Within r2SCAN meta-GGA, SrCa5Ag6 (P2/m) is found to have a heat of formation of -0.26 eV/atom. Within r2SCAN meta-GGA, CrMnCo2 (P4/mmm) is found to have an electronic DOS at the Fermi energy of 0.90 per eV per atom. Sc3Au4Zn2 (C2/m) was studied in r2SCAN meta-GGA, where its bulk resistivity times mean free path along the axis where the product is largest equals 20.3 ×10⁻¹⁶ Ω m². Within r2SCAN meta-GGA, Y2Cu4GaGe3 (P-4m2) is found to have a heat of formation of -0.54 eV/atom. Nb2Mo3 (I4/mmm) was studied in r2SCAN meta-GGA, where its real part of the dielectric function at 633 nm equals -3.2 and its imaginary dielectric function ε2(633 nm) equals 29. Ba2SnSbP (P2_1/m) was studied in r²SCAN+rVV10, where its calculated bandgap equals 0.08 eV. Cu6Zn2Si (C2/m) was studied in r2SCAN meta-GGA, where its imaginary dielectric function ε2 (interband only) at 3 eV equals 11 and its imaginary dielectric function ε2 (interband only) at 5 eV equals 6.9. Within r2SCAN meta-GGA, K2LiCdF6 (Fm-3m) is found to have a reflectance at 450 nm of 8 %, a reflectance at 550 nm of 7 %, a reflectance at 633 nm of 2 % and a reflectance at 650 nm of 1 %.